Q: What does DD-RSH-CAM give for a Pt substitutional on Ti (PtTi) in rutile titanium(IV) oxide (space group P4_2/mnm, No. 136)?
A: The shortest Pt–O bond length, q = +2 is 1.93 angstrom, the Δr(Pt) from the lattice site, q = +2 is 0.01 angstrom, the shortest Pt–O bond length, q = +1 is 1.93 angstrom, the Δr(Pt) from the lattice site, q = +1 is 0.01 angstrom, the shortest Pt–O bond length, q = 0 is 1.99 angstrom and the Δr(Pt) from the lattice site, q = 0 is 0.00 angstrom.

Task: estimate the r2SCAN+rVV10 result for a surface Hf atom (bonded to 6 O, and to F of the adsorbate; 1.1 Å below the adsorbate-free surface's top heavy atom) beside intact adsorbed hexafluoroacetylacetone (enol) on pristine (-111) facet of m-HfO2 (coverage 0.76 per nm²) (remark: at best metastable, as a reacted form is lower).
Answer: shortest Hf–O bond 2.01 angstrom, longest Hf–O bond length 2.27 angstrom and interatomic distance of the Hf-F bond (substrate to adsorbate) 2.71 angstrom